DFT results

crystal  symmetry  method  remark  formation energy [eV per atom]
BiSc3SeTe5  Cm  r2SCAN+D3(BJ)+SOC  doubtful: it includes the strain energy of another functional's geometry  -1.02